Crystal & Case & Functional & Remark & Core-level Hf 4f7/2 binding-energy shift (relative to the substrate's own line) [eV] & Initial-state part of the Hf 4f7/2 shift (relative to the substrate's own line) [eV] & Final-state (screening) part of the Hf 4f7/2 shift (relative to the substrate's own line) [eV] \\
\hline
fluorinated (001)-oriented m-HfO$_{2}$ slab with 7.6 bridge-bonded F atoms per nm² & surface Hf atom (bonded to 2 F and 3 O, and to 2 F of the adsorbate; 0.8 Å below the adsorbate-free surface's top heavy atom) beside reacted F2 (split into 2 × F (on Hf)), coverage 0.95 per nm² & r²SCAN ΔSCF on r²SCAN+rVV10 geometries & its lab check passed, but had no case like this; one of several forms of this termination; the surface is metastable, as it has a lower form; other products may be lower; less sure for a transition metal in a compound & 0.78 & 0.23 & 0.55 \\